Computed values

We ran PET-OMAD-S (machine-learned potential) on Ca1 Hg5 in P6/mmm, no. 191 and found that its atomic volume is 25.3 Å^3/atom.

When Bi2 Pb2 Se5 in P-3m1, no. 164 is calculated with rev-vdW-DF2, the atomic volume is 29.1 Å^3/atom.

We ran DFT-PBEsol on CdO in Fm-3m (+1.6% uniaxial strain along [110], other dimensions held) and found that its E_strained − E_unstrained is 2.056 meV atom⁻¹ and its axial stress under uniaxial loading (tensile positive) is 3.094 GPa.

When ordered W₀.₂₅Mo₀.₇₅N in Fmm2, no. 42 is calculated with MACE-MPA-0 (machine-learned potential), the K_0 is 420 GPa.

When Co1 Sb6 Se2 in P-62m, no. 189 is calculated with DFT-r2SCAN, the atomic volume is 25.1 Å^3/atom.

When Cu1 Hg1 Pt2 in Fm-3m, no. 225 is calculated with WC, the average DOS within approximately ±0.2 eV of the Fermi level is 0.255 states/eV per atom and the average Fermi velocity is 7.739 10⁵ m/s.

When HfGeO4 in C2/m is calculated with DFT-r2SCAN, the formation energy is -2.70 eV per atom.

We ran AM05 on B2 ZrRu and found that its average DOS within approximately ±0.2 eV of the Fermi level is 0.304 states/eV per atom and its average Fermi velocity is 6.971 10⁵ m/s.

When NiAs-type TiS (+1.5% biaxial strain in the (0001) plane) is calculated with DFT (LDA), the frequency of the lowest Γ-point optical mode (negative values denote imaginary frequencies) is 258.2 cm-1.

When In3PAs2 in I-4m2 is calculated with PET-OMat-S (machine-learned potential), the formation energy is -0.23 eV per atom.

When Pt8GeSi7 in Pm (+3% shear strain between [100] and [001]) is calculated with DFT-PBEsol, the average DOS within approximately ±0.4 eV of the Fermi level is 0.257 states/eV per atom, the E_strained − E_unstrained is 4.268 meV atom⁻¹ and the stress in shear is 3.024 GPa.

We ran PBE+U on ErEu2Rh in Pnma and found that its atomic volume is 31.4 Å^3/atom.